Calculations on butyltrihydroxysilane adsorbed on clean (111) surface of copper (0.88 nm² cell) with transition-state theory on rev-vdW-DF2//r²SCAN+rVV10 (remark: this method missed its lab check on desorption; crowded by its periodic images) yield an Arrhenius activation energy of molecular desorption at 250 °C of 0.77 eV, a base-10 logarithm of the rate constant for desorption of the intact molecule in s⁻¹ at 150 °C of 9.0, a base-10 logarithm of the rate constant for desorption of the intact molecule in s⁻¹ at 250 °C of 10.7, a base-10 logarithm of the rate constant for desorption of the intact molecule in s⁻¹ at 350 °C of 11.9 and a base-10 logarithm of the rate constant for desorption of the intact molecule in s⁻¹ at 450 °C of 12.7.
Calculations on (cyclopentadienyl)tris(dimethylamido)hafnium adsorbed on amorphous WO3 slab with a surface OH density of 4.1 per nm², modeling the native oxide on tungsten (1.46 nm² cell) with transition-state theory on optB88-vdW//r²SCAN+rVV10 (remark: not checked against measurements; one patch of a glass that a learned potential made) yield an Arrhenius activation energy of molecular desorption at 250 °C of 1.69 eV, a base-10 logarithm of the rate constant for desorption of the intact molecule in s⁻¹ at 150 °C of 1.4, a base-10 logarithm of the rate constant for desorption of the intact molecule in s⁻¹ at 250 °C of 5.3, a base-10 logarithm of the rate constant for desorption of the intact molecule in s⁻¹ at 350 °C of 7.9 and a base-10 logarithm of the rate constant for desorption of the intact molecule in s⁻¹ at 450 °C of 9.8.
Calculations on MoCl5 adsorbed on a full inhibitor layer of pyrrole (bound by pyrrole → C4H4N* + ½ H2; 4.7 per nm²) on bare W(110) (1.48 nm² cell) with transition-state theory on optB88-vdW//r²SCAN+rVV10 (remark: not checked against measurements; each molecule is taken to wait as the bound ion; the adsorbed precursor is ionized, so this holds only at about one per cell; with estimated vibrations) yield an Arrhenius activation energy of molecular desorption at 400 °C of 1.87 eV, a base-10 logarithm of the rate constant for desorption of the intact molecule in s⁻¹ at 250 °C of -1.2, a base-10 logarithm of the rate constant for desorption of the intact molecule in s⁻¹ at 400 °C of 2.9 and a base-10 logarithm of the rate constant for desorption of the intact molecule in s⁻¹ at 550 °C of 5.4.
With transition-state theory on r²SCAN+rVV10, we obtain for dichlorobis(cyclopentadienyl)hafnium adsorbed on amorphous MoO3 with an OH density of 4.1 nm⁻², as a model of native Mo oxide (1.46 nm² cell) (remark: not checked against measurements; one patch of a glass that a learned potential made) an Arrhenius activation energy of molecular desorption at 250 °C of 0.94 eV, a log10(A_des / s⁻¹) for molecular desorption at 250 °C of 18.4, a base-10 logarithm of the rate constant for desorption of the intact molecule in s⁻¹ at 150 °C of 7.2, a base-10 logarithm of the rate constant for desorption of the intact molecule in s⁻¹ at 250 °C of 9.3, a base-10 logarithm of the rate constant for desorption of the intact molecule in s⁻¹ at 350 °C of 10.8 and a base-10 logarithm of the rate constant for desorption of the intact molecule in s⁻¹ at 450 °C of 11.8.
With transition-state theory on optB88-vdW//r²SCAN+rVV10, we obtain for (1-ethyl-1,4-cyclohexadiene)(ethylbenzene)ruthenium adsorbed on a full inhibitor layer of acetic acid (bound by AcOH → C2H3O2* + ½ H2; 5.6 per nm²), less one molecule per cell, on bare TiN(100) (1.78 nm² cell) (remark: not checked against measurements; with estimated vibrations) an Arrhenius activation energy of molecular desorption at 250 °C of 1.22 eV, a base-10 logarithm of the rate constant for desorption of the intact molecule in s⁻¹ at 150 °C of 4.5, a base-10 logarithm of the rate constant for desorption of the intact molecule in s⁻¹ at 250 °C of 7.3 and a base-10 logarithm of the rate constant for desorption of the intact molecule in s⁻¹ at 350 °C of 9.2.
Calculations on RuO4 adsorbed on bare Mo(110) (1.12 nm² cell) with transition-state theory on rev-vdW-DF2//r²SCAN+rVV10 (remark: this method missed its lab check on desorption) yield an Arrhenius activation energy of molecular desorption at 250 °C of 8.03 eV, a base-10 logarithm of the rate constant for desorption of the intact molecule in s⁻¹ at 150 °C of -78.1, a base-10 logarithm of the rate constant for desorption of the intact molecule in s⁻¹ at 250 °C of -59.8, a base-10 logarithm of the rate constant for desorption of the intact molecule in s⁻¹ at 350 °C of -47.4 and a base-10 logarithm of the rate constant for desorption of the intact molecule in s⁻¹ at 450 °C of -38.5.
With transition-state theory on HSE06-D3(BJ)//r²SCAN+rVV10, we obtain for bis(ethylcyclopentadienyl)ruthenium adsorbed on a full inhibitor layer of acetic acid (bound by AcOH + NH2* → C2H3O2* + NH3; 4.3 per nm²), less one molecule per cell, on amorphous Si3N4 with 4.3×10¹⁴ cm⁻² NH2 and 4.3×10¹⁴ cm⁻² NH (1.16 nm² cell) (remark: not checked against measurements; one patch of a glass that a learned potential made; the slab has a lower form; with estimated vibrations) an Arrhenius activation energy of molecular desorption at 250 °C of 0.86 eV, a base-10 logarithm of the rate constant for desorption of the intact molecule in s⁻¹ at 150 °C of 8.0, a base-10 logarithm of the rate constant for desorption of the intact molecule in s⁻¹ at 250 °C of 10.0 and a base-10 logarithm of the rate constant for desorption of the intact molecule in s⁻¹ at 350 °C of 11.3.
With transition-state theory on optB88-vdW//r²SCAN+rVV10, we obtain for WCl5 adsorbed on a full inhibitor layer of bis(dimethylamino)dimethylsilane (bound by SiMe2(NMe2)2 + H* → SiC4H12N* + C2H7N; 2.1 per nm²), less one molecule per cell, on amorphous SiO2 film surface with an areal OH density of 4.1/nm² (1.45 nm² cell) (remark: not checked against measurements; a better pose may have been missed; one patch of a glass that a learned potential made; the reference layer relaxed to a lower form; the slab has a lower form; with estimated vibrations) an Arrhenius activation energy of molecular desorption at 400 °C of 0.94 eV, a base-10 logarithm of the rate constant for desorption of the intact molecule in s⁻¹ at 250 °C of 8.5, a base-10 logarithm of the rate constant for desorption of the intact molecule in s⁻¹ at 400 °C of 10.6 and a base-10 logarithm of the rate constant for desorption of the intact molecule in s⁻¹ at 550 °C of 11.9.
With transition-state theory on ωB97M-V//r²SCAN+rVV10, we obtain for SiH4 adsorbed on amorphous HfO2 film surface with an areal OH density of 6.7/nm² (1.19 nm² cell) (remark: not checked against measurements; one patch of a glass that a learned potential made) an Arrhenius activation energy of molecular desorption at 250 °C of 0.34 eV, a base-10 logarithm of the rate constant for desorption of the intact molecule in s⁻¹ at 150 °C of 10.2, a base-10 logarithm of the rate constant for desorption of the intact molecule in s⁻¹ at 250 °C of 11.0, a base-10 logarithm of the rate constant for desorption of the intact molecule in s⁻¹ at 350 °C of 11.5 and a base-10 logarithm of the rate constant for desorption of the intact molecule in s⁻¹ at 450 °C of 11.9.
Calculations on HfCl4 adsorbed on clean (10-10) surface of ruthenium (0.92 nm² cell) with transition-state theory on r²SCAN+rVV10 (remark: r2SCAN+rVV10's magnetism here may be an artefact) yield an Arrhenius activation energy of molecular desorption at 250 °C of 4.24 eV, a log10(A_des / s⁻¹) for molecular desorption at 250 °C of 17.6, a base-10 logarithm of the rate constant for desorption of the intact molecule in s⁻¹ at 150 °C of -33.0, a base-10 logarithm of the rate constant for desorption of the intact molecule in s⁻¹ at 250 °C of -23.3, a base-10 logarithm of the rate constant for desorption of the intact molecule in s⁻¹ at 350 °C of -16.8 and a base-10 logarithm of the rate constant for desorption of the intact molecule in s⁻¹ at 450 °C of -12.1.
Calculations on bis(acetylacetonato)dioxomolybdenum adsorbed on amorphous TiO2 film surface with an areal OH density of 4.1/nm² (1.46 nm² cell) with transition-state theory on ωB97M-V//r²SCAN+rVV10 (remark: not checked against measurements; a lower, reacted state exists; one patch of a glass that a learned potential made) yield an Arrhenius activation energy of molecular desorption at 250 °C of 1.61 eV, a base-10 logarithm of the rate constant for desorption of the intact molecule in s⁻¹ at 150 °C of 1.4, a base-10 logarithm of the rate constant for desorption of the intact molecule in s⁻¹ at 250 °C of 5.1, a base-10 logarithm of the rate constant for desorption of the intact molecule in s⁻¹ at 350 °C of 7.5 and a base-10 logarithm of the rate constant for desorption of the intact molecule in s⁻¹ at 450 °C of 9.3.
Calculations on tricarbonyl(trimethylenemethane)ruthenium adsorbed on a full inhibitor layer of trimethoxy(propyl)silane (bound by Si(nPr)(OMe)3 + H* → SiC5H13O2* + CH4O; 1.6 per nm²) on amorphous Ta2O5 film surface with an areal OH density of 4.7/nm² (1.27 nm² cell) with transition-state theory on r²SCAN+rVV10 (remark: not checked against measurements; one patch of a glass that a learned potential made; the slab has a lower form; with estimated vibrations) yield an Arrhenius activation energy of molecular desorption at 250 °C of 0.58 eV, a log10(A_des / s⁻¹) for molecular desorption at 250 °C of 17.6, a base-10 logarithm of the rate constant for desorption of the intact molecule in s⁻¹ at 150 °C of 10.6, a base-10 logarithm of the rate constant for desorption of the intact molecule in s⁻¹ at 250 °C of 11.9 and a base-10 logarithm of the rate constant for desorption of the intact molecule in s⁻¹ at 350 °C of 12.8.
Calculations on (dimethylamino)trimethylsilane adsorbed on bare C54-TiSi2(001) (1.57 nm² cell) with transition-state theory on optB88-vdW//r²SCAN+rVV10 (remark: not checked against measurements; includes a rearrangement of the surface; the slab has a lower form) yield an Arrhenius activation energy of molecular desorption at 250 °C of 1.13 eV, a base-10 logarithm of the rate constant for desorption of the intact molecule in s⁻¹ at 150 °C of 5.7, a base-10 logarithm of the rate constant for desorption of the intact molecule in s⁻¹ at 250 °C of 8.3, a base-10 logarithm of the rate constant for desorption of the intact molecule in s⁻¹ at 350 °C of 10.1 and a base-10 logarithm of the rate constant for desorption of the intact molecule in s⁻¹ at 450 °C of 11.3.
With transition-state theory on rev-vdW-DF2//r²SCAN+rVV10, we obtain for tetrakis(dimethylamido)hafnium adsorbed on a full inhibitor layer of aniline (bound by aniline → C6H6N* + ½ H2; 2.0 per nm²) on clean (0001) surface of cobalt (1.47 nm² cell) (remark: not checked against measurements; the inhibitors move aside, over an unknown barrier; with estimated vibrations) an Arrhenius activation energy of molecular desorption at 250 °C of 0.85 eV, a base-10 logarithm of the rate constant for desorption of the intact molecule in s⁻¹ at 150 °C of 8.9, a base-10 logarithm of the rate constant for desorption of the intact molecule in s⁻¹ at 250 °C of 10.9 and a base-10 logarithm of the rate constant for desorption of the intact molecule in s⁻¹ at 350 °C of 12.2.
With transition-state theory on optB88-vdW//r²SCAN+rVV10, we obtain for (dimethylamino)dimethyl(3,3,3-trifluoropropyl)silane adsorbed on amorphous Al2O3 film surface with an areal OH density of 7.2/nm² (1.11 nm² cell) (remark: not checked against measurements; one patch of a glass that a learned potential made; the slab has a lower form) an Arrhenius activation energy of molecular desorption at 250 °C of 1.42 eV, a base-10 logarithm of the rate constant for desorption of the intact molecule in s⁻¹ at 150 °C of 4.0, a base-10 logarithm of the rate constant for desorption of the intact molecule in s⁻¹ at 250 °C of 7.3, a base-10 logarithm of the rate constant for desorption of the intact molecule in s⁻¹ at 350 °C of 9.5 and a base-10 logarithm of the rate constant for desorption of the intact molecule in s⁻¹ at 450 °C of 11.1.
With transition-state theory on HSE06-D3(BJ)//r²SCAN+rVV10, we obtain for bis(ethylcyclopentadienyl)ruthenium adsorbed on a full inhibitor layer of ethanol (bound by EtOH + OH* → C2H5O* + H2O; 4.5 per nm²) on hydroxylated m-ZrO2(-111) surface (4.5 bridging OH/nm²) (1.33 nm² cell) (remark: not checked against measurements; with estimated vibrations) an Arrhenius activation energy of molecular desorption at 250 °C of 0.70 eV, a base-10 logarithm of the rate constant for desorption of the intact molecule in s⁻¹ at 150 °C of 9.9, a base-10 logarithm of the rate constant for desorption of the intact molecule in s⁻¹ at 250 °C of 11.5 and a base-10 logarithm of the rate constant for desorption of the intact molecule in s⁻¹ at 350 °C of 12.6.